According to r2SCAN meta-GGA, WFeBa3N5 (#2) has a maximum local magnetic moment of 1.79 μ_B, a magnetic polarization J of 0.00 T and a min(E_non-FM) − EFM of -270 meV per magnetic atom.
According to r²SCAN+rVV10, Rh2Nb3As2 (#26) has a volume per atom of 15.7 A^3/atom.
At the r2SCAN meta-GGA level, BaSiBi (#1) shows an E_f of -0.67 eV atom⁻¹.
According to r2SCAN meta-GGA, MoRuPdO6 (#2) has a maximum local magnetic moment of 0.82 μ_B, a magnetic polarization J of 0.01 T and a magnitude of the spin polarisation P at the Fermi energy of 27 %.
At the r²SCAN+rVV10 level, ThTe2 (#71) shows an E_f of -1.41 eV atom⁻¹.
According to r2SCAN meta-GGA, the (11-20) face of β-Si3N4 has an ionization potential (IP) of 5.22 eV.
According to r²SCAN+rVV10, UReO6 (P21) has a volume per atom of 13.2 A^3/atom.
At the r2SCAN meta-GGA level, GaZnN2 (#156) shows a volume per atom of 12.3 A^3/atom.
At the r²SCAN+U+rVV10 level, VAgNO5 (#2) shows a calculated min. direct gap of 0.92 eV.
According to r2SCAN meta-GGA, Rb4MoS5 (P21) has an E_f of -1.13 eV atom⁻¹.
According to DFT (PBEsol), GaAgSc6C2 (#225) has a maximum local magnetic moment of 0.12 μ_B, a magnetic polarization J of 0.11 T, a magnitude of the spin polarisation P at the Fermi energy of 57 % and a min(E_non-FM) − EFM of 5 meV per magnetic atom.
At the HSE06 hybrid DFT level, wurtzite CdO (#186) shows a calculated min. direct gap of 1.11 eV. As measured, CdO (Fm-3m) has a smallest direct gap of 2.35 eV (295 K).
At the r2SCAN meta-GGA level, Sc2Mg2Te5 (#8) shows a theoretical density of 4.83 g/cm³, a signed distance to the hull of all other phases (positive above) of 30 meV per atom and a cohesive energy (E_coh) of 3.78 eV atom⁻¹.
At the r2SCAN meta-GGA level, CoHf4C2 (#63) shows a volume per atom of 15.0 A^3/atom.
According to r2SCAN meta-GGA, VAl (Cmmm) has a theoretical density of 4.45 g/cm³, a cohesive energy (E_coh) of 4.44 eV atom⁻¹ and a density of states at the Fermi level of 0.371 per eV per atom.
At the r²SCAN+U level, inverse spinel Co2CuO4 (#74) shows a maximum local magnetic moment of 2.37 μ_B, a magnetic polarization J of 0.17 T, a magnitude of the spin polarisation P at the Fermi energy of 23 % and a min(E_non-FM) − EFM of -71 meV per magnetic atom.
According to DFT (PBEsol), Mn3Ta3C (#227) has a shear modulus μ of 150 GPa and an elastic modulus of 379 GPa.
According to HSE06 hybrid DFT, K3AsTeS3 (#62) has a calculated min. direct gap of 2.72 eV, a theoretical density of 2.61 g/cm³ and a signed distance to the hull of all other phases (positive above) of 19 meV per atom.
At the r2SCAN meta-GGA level, VSrO3 (#164) shows a bulk modulus of 164 GPa.
At the r2SCAN meta-GGA level, the (12-32) face of CoMn3Ta2 (#166) shows a specific surface energy of 2.72 J/m^2.
At the r2SCAN meta-GGA level, Y5C3P (C2/m) (remark: the magnetic order is undecided) shows a magnetic moment per atom of 0.11 Bohr magnetons per atom.
According to r²SCAN+rVV10, IrBiYO5 (#115) has a magnetic moment per atom of 0.00 Bohr magnetons per atom.
At the r²SCAN+rVV10 level, Ru3P4 (Pnma) shows an E_f of -0.56 eV atom⁻¹.
At the r²SCAN+rVV10 level, HgCs2P (#166) shows a volume per atom of 38.9 A^3/atom.
According to r2SCAN meta-GGA, Al3Be2Rh4Co2 (#139) has an E_f of -0.78 eV atom⁻¹.
At the constrained RPA (on r²SCAN's bands without spin) level, V2CaSrO6 (#26) shows a cRPA Hund's coupling J for the frontier d bands of 0.41 eV, a ratio of the intersite electron-transfer energy cost to the hopping-induced orbital broadening of 0.98, a correlation strength U/W of the frontier d bands from constrained RPA of 1.43 and a U_cRPA (frontier d bands) of 3.3 eV.
At the r2SCAN meta-GGA level, ScZnO (#166) shows a theoretical density of 4.65 g/cm³, a signed distance to the hull of all other phases (positive above) of 229 meV per atom, a cohesive energy (E_coh) of 4.85 eV atom⁻¹ and a density of states at the Fermi level of 0.26 per eV per atom.
According to r2SCAN meta-GGA, ZnAl2SnAs4 (I-42m) has a shear modulus μ of 40 GPa and an elastic modulus of 100 GPa.
According to UppASD on a fit to orders in HSE06, FeAgRbF6 (#74) (couplings: orders-hse06, transition: Néel, kelvin: 300) has a frequency at the top of the magnon spectrum at 300 K of 183 THz and a Néel temperature used in the spin-dynamics simulation of 901 K.
At the r²SCAN+U+rVV10 level, Cr7SbO12 (R-3) shows a theoretical density of 5.18 g/cm³.
At the r2SCAN meta-GGA level, CuWSi2 (#129) shows a theoretical density of 9.63 g/cm³, a signed distance to the hull of all other phases (positive above) of 47 meV per atom, a cohesive energy (E_coh) of 5.49 eV atom⁻¹ and a density of states at the Fermi level of 0.18 per eV per atom.
According to r²SCAN+rVV10, SnZnSiO5 (#14) has a calculated min. direct gap of 3.31 eV.